nickel monosilicide (001)/Ba₃P₄ (010), coincidence cell 2 was studied in r2SCAN+rVV10 (remark: this method failed a lab check: work of separation), where its work of separation equals 1.22 J m⁻².

Within r2SCAN+rVV10 with HSE06 band edges, BaCu₂S₂ (001) with a NbRh₃ (100) overlayer (remark: this method failed a lab check: a barrier's change between two metals on one substrate) is found to have an electron Schottky barrier of 1.04 eV and a hole Schottky barrier of 0.994 eV.

copper germanium telluride (010)/cubic tantalum nitride (100) was studied in r2SCAN+rVV10, where its work of separation equals 0.883 J m⁻², its shortest nearest-neighbor distance across the interface equals 2.84 Å and its contact potential difference Φ(Cu₂GeTe₃) − Φ(TaN) equals 1.62 eV.

MgHgSe₂ (#122) was studied in DD-r2SCANH with spin-orbit coupling, where its calculated electronic band gap equals 1.89 eV.